Simulation summary

Within DFT (r2SCAN), Li2W2O7 (space group P-1) is found to have an electron density of states mass of 6.0 m_e, an effective density of conduction states at 300 K of 3.7e+20 per cm³, a distance to the next conduction band of 0.17 eV, a hole mass of 8.2 m_e, a hole density of states mass of 11 m_e and an effective density of valence states at 300 K of 9.5e+20 per cm³. Within DFT (r2SCAN), K3LuP2O8 (space group P-3) is found to have an electron density of states mass of 0.49 m_e, an effective density of conduction states at 300 K of 8.7e+18 per cm³, a distance to the next conduction band of 0.83 eV, a hole mass of 19 m_e, a hole density of states mass of 25 m_e and an effective density of valence states at 300 K of 3.2e+21 per cm³. CaNaRbCl4 (space group Imma) was studied in r2SCAN+rVV10, where its electron density of states mass equals 0.50 m_e, its effective density of conduction states at 300 K equals 8.8e+18 per cm³, its distance to the next conduction band equals 0.81 eV, its hole mass equals 4.5 m_e, its hole density of states mass equals 4.8 m_e and its effective density of valence states at 300 K equals 2.7e+20 per cm³. Within DFT (r2SCAN), Al6Ba2O11 (space group Pnnm) is found to have an electron density of states mass of 0.43 m_e, an effective density of conduction states at 300 K of 7.1e+18 per cm³, a distance to the next conduction band of 0.13 eV, a hole mass of 27 m_e, a hole density of states mass of 12 m_e and an effective density of valence states at 300 K of 1e+21 per cm³. cubic ReK2Br6 was studied in r2SCAN+rVV10, where its electron density of states mass equals 2.3 m_e, its effective density of conduction states at 300 K equals 8.8e+19 per cm³, its distance to the next conduction band of its spin equals 0.19 eV, its hole mass equals 1.7 m_e, its hole density of states mass equals 2.8 m_e and its effective density of valence states at 300 K equals 1.2e+20 per cm³. Within DFT (r2SCAN), Ag3PO4 (space group Pmn2_1) is found to have an electron density of states mass of 0.42 m_e, an effective density of conduction states at 300 K of 6.8e+18 per cm³, a distance to the next conduction band of 2.68 eV, a hole mass of 3.9 m_e, a hole density of states mass of 7.1 m_e and an effective density of valence states at 300 K of 4.7e+20 per cm³. RbNa(SH)2 (space group I4/m) was studied in DFT (r2SCAN), where its electron density of states mass equals 0.37 m_e, its effective density of conduction states at 300 K equals 5.7e+18 per cm³, its distance to the next conduction band equals 1.43 eV, its hole mass equals 2.3 m_e, its hole density of states mass equals 4.0 m_e and its effective density of valence states at 300 K equals 2e+20 per cm³. Na2TlCO7P (space group P2_1/m) was studied in DFT (r2SCAN), where its electron density of states mass equals 0.79 m_e, its effective density of conduction states at 300 K equals 1.8e+19 per cm³, its distance to the next conduction band equals 0.61 eV, its hole mass equals 28 m_e, its hole density of states mass equals 24 m_e and its effective density of valence states at 300 K equals 2.9e+21 per cm³.